rhombohedral B₁₃C₂ [R3̄m, no. 166] by DFT (r2SCAN) → formation energy -0.09 eV/atom
Sr2Sb2O7 [Fd-3m] by DFT-PBEsol → formation energy -2.12 eV/atom
trigonal KW₇N₁₂ [P3̄1m, no. 162] by DFT (r2SCAN) → formation energy -0.37 eV/atom
monoclinic AgBe₆Au₁₁O₂₄ [Cm, no. 8] by r2SCAN+rVV10 → formation energy -0.92 eV/atom
scheelite-type silver pertechnetate by DFT (r2SCAN) → formation energy -1.23 eV/atom
tetragonal CdZn₂BeS₄ [I4̄2m, no. 121] by r2SCAN+rVV10 → formation energy -0.98 eV/atom
trigonal NiCuAl₃ [P3̄m1, no. 164] by DFT (r2SCAN) → formation energy -0.40 eV/atom
monoclinic KCa₆O₆(O₂) [P2₁/m, no. 11] by DFT (r2SCAN) → formation energy -2.72 eV/atom
tetragonal BaYAc₂SbTe₃ [P4/mmm, no. 123] by r2SCAN+rVV10 → formation energy -1.71 eV/atom
Ca9Pd6H2 [R-3] by DFT (r2SCAN) → formation energy -0.61 eV/atom
tetragonal Fe₆Sn₂N [I4/mmm, no. 139] by DFT (r2SCAN) → formation energy 0.08 eV/atom
Li2ScGe2 [I4/mmm] by DFT (r2SCAN) → formation energy -0.54 eV/atom
MgGaI3 [Pnma] by DFT (r2SCAN) → formation energy -0.84 eV/atom
orthorhombic Er₂RhSi₃ [Fmmm, no. 69] by r2SCAN+rVV10 → formation energy -0.99 eV/atom
SrTi2O4 [Cmcm] by hybrid DFT (HSE06) → formation energy -3.07 eV/atom
hexagonal Ru₁₆B₁₆H [P6̄m2, no. 187], spin-unpolarized by DFT (r2SCAN) → formation energy -0.15 eV/atom
monoclinic K₂SbOF₅ [C2/m, no. 12] by r2SCAN+rVV10 → formation energy -2.68 eV/atom
trigonal ScZr₂N [P3̄m1, no. 164] by DFT (r2SCAN) → formation energy -1.04 eV/atom
trigonal Co₃NiSi₁₀ [P3̄m1, no. 164] by DFT (r2SCAN) → formation energy -0.31 eV/atom
rhombohedral YScBe₇ [R3̄m, no. 166] by DFT (r2SCAN) → formation energy -0.11 eV/atom
La12GaSn2VO24 [R-3] by DFT (r2SCAN) → formation energy -3.19 eV/atom
triclinic GdBi₁₇As₆Te₁₈ [P1, no. 1] by r2SCAN+rVV10 → formation energy -0.21 eV/atom
tetragonal AgAl₅S₈ [P4̄2m, no. 111] by r2SCAN+rVV10 → formation energy -1.13 eV/atom
Zr28Ti8In8Pb5SnC20Bi6Te [Cm] by DFT (r2SCAN) → formation energy -0.74 eV/atom
orthorhombic NaBaSr₄GeSe₅ [Amm2, no. 38] by DFT (r2SCAN) → formation energy -1.97 eV/atom
orthorhombic Mg₂₆O₂₅ [Pmmm, no. 47] by DFT (r2SCAN) → formation energy -2.79 eV/atom
triclinic CaUHf₂₂O₂₄N₁₆ [P1, no. 1] by r2SCANh → formation energy -2.95 eV/atom
hexagonal GaAs₃O₆ [P6̄2c, no. 190] by hybrid DFT (HSE06) → formation energy -1.35 eV/atom
trigonal Tl₃₁Ga(P₂O₇)₈ [P3, no. 143], spin-unpolarized by DFT (r2SCAN) → formation energy -1.79 eV/atom
cubic La₃Cu₃Bi₄ [I4̄3d, no. 220] by r2SCAN+rVV10 → formation energy -0.78 eV/atom
La5Cu3GaSi4BrF [R3m] by r2SCAN+rVV10 → formation energy -1.19 eV/atom
Ba2Mg4Ni6Cu3 [R-3m] by DFT (r2SCAN) → formation energy -0.06 eV/atom